DFT results

Within transition-state theory on ωB97M-V//r2SCAN+rVV10 (no better than guessing on published processes), the initial uptake of HfCl4 after the inhibitor trimethoxy(propyl)silane (100 Pa; a full layer wherever it stays) on OH-terminated amorphous MoO₃ (4.1 groups/nm², a model for natively oxidized Mo) relative to OH-terminated amorphous SiO₂ (4.1 groups/nm²) (partial pressure of the precursor: 10 Pa) (remark: r2SCAN+rVV10 missed its lab check on sticking probabilities; first steps on ideal surfaces, not a film's selectivity; one patch of a glass that a learned potential made; the slab has a lower form; this approach missed its lab check on selectivity; uptake on oxidised Mo is rough) is found to have a log10 of the uptake rate on oxidised Mo over that on SiO₂ at 150 °C of -0.2.